TiMnH4 [P4/mmm]; DFT-r2SCAN; ρ 4.31 g/cm^3; energy relative to competing phases 11 meV/atom; cohesive energy per atom 3.16 eV per atom; N(EF) 0.23 per eV per atom
AuSiP [R3m]; DFT-r2SCAN; V/N 20.3 A^3/atom
manganese rhodium oxide (Mn2RhO6) [P4_2/mnm]; r²SCAN+U; magnetic moment per atom 0.00 μB/atom
barium gold oxide (BaAuO2) [P4/mmm]; DFT-r2SCAN; ΔHf -1.56 eV per atom
beryllium molybdate (BeMoO4) [P3_121]; DFT-r2SCAN; V/N 14.3 A^3/atom
Cs2CdSnSe4 [C2/c], temperature: 300; Boltzmann equation in PET-MAD, on a structure that the potential relaxed and DFT didn't; coherence fraction κC/κL at 300 K (MLIP, BTE) 54.38 %; 4-phonon scattering normalised by total scattering for heat-transporting modes at 300 K (phonon Boltzmann equation, MLFF) 20.3 %; phonon mean free path at 50% cumulative lattice thermal conductivity at 300 K (BTE, machine-learning potential) 7.4 nm; MLIP lattice thermal conductivity in the a direction at 300 K from the phonon BTE 0.24 W/m·K; b-axis lattice thermal conductivity at 300 K (machine-learned interatomic potential, phonon BTE) 0.25 W/m·K; κph ∥ c (300 K, BTE, ML potential) 0.20 W/m·K
NaInSb4 [Pnma]; DFT-r2SCAN; bulk elastic modulus 22 GPa
strontium lanthanum aluminum oxide (Sr6La2Al4O15) [Cc]; DFT-HSE06; V/N 14.1 A^3/atom
zirconium sulfide (Zr3S4) [Cmmm]; r²SCAN, with independent particles; optical constant k of the film at 365 nm 1.00; film n at 365 nm 1.93
B3O3F3 [R-3c]; r²SCAN+rVV10; ΔHf -2.72 eV per atom [expt.: B3O3F3 (phase not stated): formation enthalpy = -2454 kJ/mol (298.15 K, solution calorimetry)]
stannite Cu2CdSiTe4; r²SCAN's bands fitted to HSE06's (with spin-orbit coupling); SOC-included HSE06 gap of the input bands 1.22 eV
cesium zinc tin phosphide (CsZn2SnP3) [P4_2/mmc]; DFT-HSE06; calculated smallest valence-to-conduction band separation at the same k-point 0.43 eV
HfZrCu2 intermetallic [P4mm]; DFT-r2SCAN; magnetic moment per atom 0.00 μB/atom
UCo intermetallic [I2_13], (1 0 0) facet, no spin; DFT-r2SCAN; surface energy γ 2.41 J/m²
barium nickel oxide (BaNiO2) [Cmcm], temperature: 600, bands: hse06, carriers: holes, doping: 19; strained cells' stresses (r²SCAN+U+rVV10); longitudinal modulus M passed to AMSET 137 GPa
LiCdBSe3 [Cc]; r²SCAN, static, by perturbation theory; powder-averaged static SHG coefficient 20.71 pm/V; maximum static SHG coefficient for parallel polarizations 38.08 pm/V
titanium tin fluoride (TiSnF6) [P1]; DFT-r2SCAN; magnetic moment per atom 0.00 μB/atom
BaW6Br3Cl11 (10-11) [P31c]; DFT-r2SCAN (remark: may be polar); surface energy γ 0.22 J/m²
bismuth cadmium telluride (Bi2CdTe4) [R-3m]; r²SCAN+rVV10; magnetic moment per atom 0.00 μB/atom
cesium niobium indium phosphide (Cs4NbInP4) [P2_12_12]; DFT-r2SCAN; ΔHf -0.66 eV per atom
YMg3Sb5Se6S6 (0 1 0) [Cm]; DFT-r2SCAN; surface energy γ 0.48 J/m²
barium calcium palladium silicide (Ba3CaPd3Si20) [Pm-3n]; DFT-r2SCAN; bulk elastic modulus 88 GPa
Sc2ZnGa8 [P4/mmm]; DFT-r2SCAN; ρ 6.21 g/cm^3; cohesive energy per atom 3.24 eV per atom; N(EF) 0.356 per eV per atom
hafnium nickel aluminum arsenide (Hf2Ni2AlAs) [I-42d]; DFT-r2SCAN; bulk elastic modulus 146 GPa